Computed values

Crystal & Symmetry & Functional & Remark & Result \\
\hline
InCu6Y6Ge2 & C2/m, No. 12 & r²SCAN & - & shortest center-to-vertex distance in the Ge coordination polyhedron 2.681 Å; maximum distance from Ge to its first-shell neighbors 2.681 Å \\
MoNi4Cu & I422 & EAM (force field) & without LO-TO splitting & highest optical phonon frequency at Γ 340 1/cm \\
Zr2I5Cl & Amm2, No. 38 & DFT-LDA & - & atomic volume 34.0 Å³ per atom \\
Sr5PbTe6 & P-31m & HSE & - & atomic volume 37.6 Å³ per atom \\